## amorphous phase of In-Ga-Zn-O with 1:3:6 cation stoichiometry, Zn atom (bonded to 5 O; 3.71 Å from the defect) at an O vacancy holding one H (charge -1; as H on metal; the missing O was bonded to 1 Ga and 2 Zn; nearest metals Ga at 1.5 Å, Zn at 1.7 Å, Zn at 1.8 Å, Zn at 2.7 Å and Ga at 3.3 Å)
DFT (r2SCAN) results
remark: such values missed their lab check; a learned potential made the glass; metals trap two of the electrons, and in HSE06 such forms are almost never as stable as charge +1
C_Q (e²qQ/h) of ⁶⁷Zn: -6.0 MHz
quadrupolar asymmetry parameter ηQ: 0.70

## amorphous ternary oxide containing indium and zinc in a mole ratio of 1 to 1, Zn atom (bonded to 4 O at 1.88 to 2.02 Å), no defects, quench #3
LAK on r2SCAN geometries results
remark: such values missed their lab check; a learned potential made the glass; the sign means little, as η is near 1
C_Q (e²qQ/h) of ⁶⁷Zn: 16.1 MHz

## amorphous ternary oxide containing indium and zinc in a mole ratio of 1 to 3, Zn atom (bonded to 4 O at 1.89 to 2.05 Å), no defects, quench #4
HSE06 on r2SCAN geometries results
remark: such values missed their lab check; a learned potential made the glass
C_Q (e²qQ/h) of ⁶⁷Zn: 24.3 MHz

## amorphous phase of In-Ga-Zn-O with 1:1:4 cation stoichiometry, Zn atom (bonded to 4 O at 1.89 to 2.32 Å), no defects, quench #4
LAK on r2SCAN geometries results
remark: such values missed their lab check; a learned potential made the glass
C_Q (e²qQ/h) of ⁶⁷Zn: 37.8 MHz